| formula | system | method | remark | result |
|---|---|---|---|---|
| low-density a-InGaZnO4 (ρ = 4.75 g/cm³) | O atom (bonded to 1 In, 1 Ga and 2 Zn; 3.40 Å from the defect) at an O vacancy holding one H (charge +1; as H on metal; the missing O was bonded to 1 Ga and 2 Zn; nearest metals Ga at 1.8 Å, Zn at 2.1 Å, Zn at 2.8 Å, In at 3.1 Å and Ga at 3.7 Å) | HSE06 on r2SCAN geometries | such values missed their lab check; a learned potential made the glass | ¹⁷O quadrupole coupling C_Q (eQV_zz/h) 2.95 MHz |
| amorphous oxide with a metal composition of In:Ga:Zn = 2:1:2 | O atom (bonded to 2 In, 1 Ga and 1 Zn; 3.12 Å from the defect) at interstitial H (charge +1; as a hydroxyl; nearest metals In at 2.5 Å, Ga at 2.7 Å, In at 2.7 Å, In at 2.9 Å and Ga at 2.9 Å) | r2SCAN meta-GGA | such values missed their lab check; a learned potential made the glass | ¹⁷O quadrupole coupling C_Q (eQV_zz/h) 0.94 MHz; ηQ 0.62 |
| amorphous indium-zinc oxide (1:3 In:Zn) | O atom (bonded to 4 Zn; 3.26 Å from the defect) (the lower in coupling of 2 such) at an O vacancy holding one H (charge -1; as H on metal; the missing O was bonded to 1 In and 3 Zn; nearest metals Zn at 1.5 Å, Zn at 2.0 Å, Zn at 2.1 Å, In at 2.1 Å and In at 3.5 Å) | LAK on r2SCAN geometries | such values missed their lab check; a learned potential made the glass; it may ionize in a larger cell; metals trap two of the electrons, and in HSE06 such forms are almost never as stable as charge +1 | ¹⁷O quadrupole coupling C_Q (eQV_zz/h) -1.76 MHz |
| amorphous oxide with a metal composition of In:Ga:Zn = 5:1:3 | O atom (bonded to 2 In and 1 Zn at 1.90 to 2.11 Å), quenched, defect-free, sample ID 1 | r2SCAN with semicore states | such values missed their lab check; a learned potential made the glass | ¹⁷O quadrupole coupling C_Q (eQV_zz/h) 3.99 MHz |
| amorphous indium-zinc oxide (2:1 In:Zn) | O atom (bonded to 3 In and 1 Zn; 3.05 Å from the defect) at an O vacancy holding one H (charge -1; as H on metal; the missing O was bonded to 3 In and 1 Zn; nearest metals Zn at 1.8 Å, In at 1.8 Å, In at 2.2 Å, Zn at 2.9 Å and In at 3.2 Å) | r2SCAN meta-GGA | such values missed their lab check; a learned potential made the glass; it may ionize in a larger cell; metals trap two of the electrons, and in HSE06 such forms are almost never as stable as charge +1; the sign means little, as η is near 1 | ¹⁷O quadrupole coupling C_Q (eQV_zz/h) 2.00 MHz; ηQ 0.92 |
| amorphous oxide with a metal composition of In:Ga:Zn = 1:3:2 | O atom (bonded to 2 Ga and 1 Zn; 3.28 Å from the defect) at an O vacancy (charge +2; the missing O was bonded to 2 In and 2 Zn; nearest metals In at 2.0 Å, In at 2.2 Å, Zn at 2.7 Å, Zn at 3.2 Å and Zn at 3.7 Å) | HSE06 on r2SCAN geometries | such values missed their lab check; a learned potential made the glass | ¹⁷O quadrupole coupling C_Q (eQV_zz/h) 6.13 MHz |
| amorphous oxide with a metal composition of In:Ga:Zn = 1:1:4 | O atom (neighbours Zn at 1.95 Å (which has 4 O), Zn at 1.96 Å (5 O), In at 2.13 Å (5 O); 2.34 Å from the defect) at interstitial H (charge -1; as H on metal; nearest metals Zn at 1.7 Å, Zn at 1.8 Å, Zn at 2.2 Å, Zn at 2.7 Å and Zn at 2.9 Å) | LAK on r2SCAN geometries | such values missed their lab check; a learned potential made the glass; usually not the lowest form at this charge | ¹⁷O quadrupole coupling C_Q (eQV_zz/h) 2.36 MHz; ηQ 0.47 |
| amorphous oxide with a metal composition of In:Ga:Zn = 2:3:1 | O atom (bonded to 3 Ga at 1.89 to 1.92 Å), quenched, defect-free, sample ID 1 | r2SCAN meta-GGA | such values missed their lab check; a learned potential made the glass | ¹⁷O quadrupole coupling C_Q (eQV_zz/h) 5.88 MHz; ηQ 0.50 |
| amorphous oxide with a metal composition of In:Ga:Zn = 1:1:2 | O atom (bonded to 3 In and 1 Ga; 3.90 Å from the defect) at an O vacancy holding two H (charge 0; as two H on metals; the missing O was bonded to 2 In and 2 Zn; nearest metals Zn at 1.8 Å, In at 2.2 Å, In at 2.4 Å, Zn at 3.0 Å and Ga at 3.4 Å) | r2SCAN meta-GGA | such values missed their lab check; a learned potential made the glass | ¹⁷O quadrupole coupling C_Q (eQV_zz/h) 3.24 MHz; ηQ 0.88 |
| amorphous Ga2O3 | O atom (bonded to 3 Ga; 2.65 Å from the defect) at an O vacancy holding one H (charge -1; as H on metal; the missing O was bonded to 3 Ga; nearest metals Ga at 1.5 Å, Ga at 1.7 Å, Ga at 2.2 Å, Ga at 2.9 Å and Ga at 3.4 Å) | HSE06 on r2SCAN geometries | such values missed their lab check; a learned potential made the glass; metals trap two of the electrons, and in HSE06 such forms are almost never as stable as charge +1; includes a lasting rearrangement of the glass | ¹⁷O quadrupole coupling C_Q (eQV_zz/h) 5.20 MHz |
| amorphous In-Zn oxide (In:Zn = 1:1) | O atom (bonded to 3 In and 1 Zn; to 2 In and 2 Zn without the defect; 2.70 Å from the defect) at interstitial H (charge -1; as H on metal; nearest metals Zn at 1.6 Å, Zn at 1.8 Å, In at 2.6 Å, In at 2.8 Å and Zn at 3.2 Å) | HSE06 on r2SCAN geometries | such values missed their lab check; a learned potential made the glass; usually not the lowest form at this charge; includes a lasting rearrangement of the glass | ¹⁷O quadrupole coupling C_Q (eQV_zz/h) 2.19 MHz |
| amorphous oxide with a metal composition of In:Ga:Zn = 1:2:1 | O atom (bonded to 1 In and 2 Ga; to 1 In and 3 Ga without the defect; 3.13 Å from the defect) at interstitial H (charge +1; as a hydroxyl; nearest metals In at 2.7 Å, Ga at 2.9 Å, In at 2.9 Å, Ga at 3.2 Å and Ga at 3.3 Å) | r2SCAN meta-GGA | such values missed their lab check; a learned potential made the glass; includes a lasting rearrangement of the glass | ¹⁷O quadrupole coupling C_Q (eQV_zz/h) 5.14 MHz; ηQ 0.80 |
| amorphous oxide with a metal composition of In:Ga:Zn = 4:1:1 | O atom (bonded to 2 In and 2 Zn; 3.68 Å from the defect) at an O vacancy holding one H (charge -1; as H on metal; the missing O was bonded to 2 In, 1 Ga and 1 Zn; nearest metals Zn at 1.8 Å, In at 1.8 Å, Zn at 2.5 Å, In at 2.7 Å and In at 3.5 Å) | LAK on r2SCAN geometries | such values missed their lab check; a learned potential made the glass; it may ionize in a larger cell; metals trap two of the electrons, and in HSE06 such forms are almost never as stable as charge +1 | ¹⁷O quadrupole coupling C_Q (eQV_zz/h) 1.81 MHz |
| amorphous oxide with a metal composition of In:Ga:Zn = 3:1:1 | O atom (bonded to 2 In, 1 Ga and 1 Zn at 1.87 to 2.35 Å), quenched, defect-free, sample ID 2 | r2SCAN meta-GGA | such values missed their lab check; a learned potential made the glass | ¹⁷O quadrupole coupling C_Q (eQV_zz/h) 2.74 MHz; ηQ 0.72 |
| amorphous gallium-zinc oxide (2:1 Ga:Zn) | O atom (bonded to 1 Ga and 3 Zn at 1.91 to 2.10 Å), quenched, defect-free, sample ID 1 | r2SCAN with semicore states | such values missed their lab check; a learned potential made the glass; the sign means little, as η is near 1 | ¹⁷O quadrupole coupling C_Q (eQV_zz/h) -1.29 MHz |
| amorphous In-Ga-Zn oxide (In:Ga:Zn = 4:2:3) | O atom (neighbours Zn at 2.00 Å (which has 5 O), In at 2.10 Å (5 O), In at 2.23 Å (5 O), In at 2.26 Å (6 O); 2.58 Å from the defect) at an O vacancy holding two H (charge 0; as two H on metals; the missing O was bonded to 3 In; nearest metals In at 2.0 Å, In at 2.2 Å, In at 2.3 Å, Ga at 3.0 Å and Zn at 3.1 Å) | HSE06 on r2SCAN geometries | such values missed their lab check; a learned potential made the glass; the sign means little, as η is near 1 | ¹⁷O quadrupole coupling C_Q (eQV_zz/h) -1.69 MHz; ηQ 0.80 |
| amorphous oxide with a metal composition of In:Ga:Zn = 1:3:6 | O atom (bonded to 1 In, 1 Ga and 2 Zn; 3.15 Å from the defect) at interstitial H (charge +1; as a hydroxyl; nearest metals Zn at 2.4 Å, Zn at 2.5 Å, Zn at 2.6 Å, Zn at 2.8 Å and Zn at 2.9 Å) | r2SCAN meta-GGA | such values missed their lab check; a learned potential made the glass; includes a lasting rearrangement of the glass | ¹⁷O quadrupole coupling C_Q (eQV_zz/h) 4.77 MHz; ηQ 0.55 |
| amorphous oxide with a metal composition of In:Ga:Zn = 1:4:1 | O atom (bonded to 2 Ga and 2 Zn; 2.91 Å from the defect) at an O vacancy (charge 0; the missing O was bonded to 3 Ga; nearest metals Ga at 1.5 Å, Ga at 1.7 Å, Ga at 2.3 Å, Ga at 3.1 Å and Zn at 3.1 Å) | HSE06 on r2SCAN geometries | such values missed their lab check; a learned potential made the glass | ¹⁷O quadrupole coupling C_Q (eQV_zz/h) -2.75 MHz |
| amorphous indium-gallium oxide (1:2 In:Ga) | O atom (bonded to 2 In and 1 Ga at 1.85 to 2.22 Å), quenched, defect-free, sample ID 2 | HSE06 on r2SCAN geometries | such values missed their lab check; a learned potential made the glass | ¹⁷O quadrupole coupling C_Q (eQV_zz/h) 6.19 MHz |
| amorphous gallium-zinc oxide (1:2 Ga:Zn) | O atom (bonded to 1 Ga and 2 Zn at 1.84 to 1.96 Å), quenched, defect-free, sample ID 2 | r2SCAN with semicore states | such values missed their lab check; a learned potential made the glass | ¹⁷O quadrupole coupling C_Q (eQV_zz/h) 2.80 MHz |
| amorphous oxide with a metal composition of In:Ga:Zn = 2:2:1 | O atom (bonded to 2 In and 1 Ga; to 3 In and 1 Ga without the defect; 3.64 Å from the defect) at interstitial H (charge -1; as a hydroxyl; nearest metals Ga at 2.5 Å, In at 2.7 Å, Ga at 3.2 Å, In at 3.2 Å and Ga at 3.5 Å) | r2SCAN meta-GGA | such values missed their lab check; a learned potential made the glass; it may ionize in a larger cell; metals trap two of the electrons, and in HSE06 such forms are almost never as stable as charge +1; includes a lasting rearrangement of the glass | ¹⁷O quadrupole coupling C_Q (eQV_zz/h) 4.77 MHz; ηQ 0.89 |
| amorphous In-Ga-Zn oxide (In:Ga:Zn = 2:1:1) | O atom (bonded to 2 In, 1 Ga and 1 Zn; 3.19 Å from the defect) at interstitial H (charge -1; as a hydroxyl; nearest metals Ga at 2.4 Å, Zn at 2.5 Å, In at 2.6 Å, Zn at 2.7 Å and Ga at 3.1 Å) | HSE06 on r2SCAN geometries | such values missed their lab check; a learned potential made the glass; metals trap two of the electrons, and in HSE06 such forms are almost never as stable as charge +1; includes a lasting rearrangement of the glass | ¹⁷O quadrupole coupling C_Q (eQV_zz/h) 2.54 MHz |
| amorphous oxide with a metal composition of In:Ga:Zn = 10:1:1 | O atom (neighbours In at 2.08 Å (which has 5 O), In at 2.14 Å (5 O), In at 2.20 Å (6 O); 2.54 Å from the defect) at interstitial H (charge -1; as H on metal; nearest metals In at 1.9 Å, In at 1.9 Å, In at 2.4 Å, Zn at 2.7 Å and In at 3.0 Å) | HSE06 on r2SCAN geometries | such values missed their lab check; a learned potential made the glass; usually not the lowest form at this charge | ¹⁷O quadrupole coupling C_Q (eQV_zz/h) 5.41 MHz; ηQ 0.08 |
| amorphous gallium-zinc oxide (1:5 Ga:Zn) | O atom (bonded to 4 Zn; 3.32 Å from the defect) at an O vacancy (charge +2; the missing O was bonded to 4 Zn; nearest metals Zn at 2.3 Å, Zn at 2.7 Å, Zn at 2.8 Å, Zn at 3.4 Å and Zn at 3.7 Å) | HSE06 on r2SCAN geometries | such values missed their lab check; a learned potential made the glass | ¹⁷O quadrupole coupling C_Q (eQV_zz/h) 2.19 MHz |